formula & functional & result \\
\hline
Cmc21 Rb2Se3(010) on Cmc21 Bi2SiO5(100) & r2SCAN+rVV10 with HSE06 band edges & valence band discontinuity ΔE_v (positive if higher in Rb2Se3) 1.58 eV; conduction band discontinuity ΔE_c (positive if higher in Rb2Se3) -0.611 eV \\
AgInS2 (110) covered by SrF2 (110) & r2SCAN+rVV10 with HSE06 band edges & valence band discontinuity ΔE_v (positive if higher in SrF2) -3.99 eV; conduction band discontinuity ΔE_c (positive if higher in SrF2) 3.63 eV \\